Crystal	Symmetry	Case	Theory	Remark	Barrier for holes from GaAs by HSE06 [eV]
Hf3SiO8	I-42m	(001) facet	band alignment (HSE06, as a correction to r²SCAN)	about 0.4 eV less on a face of like energy	3.52
ordered Zr0.75Ti0.25O2	I-42m	(001) facet	band alignment (HSE06, as a correction to r²SCAN)	about 0.5 eV less on a face of like energy	3.40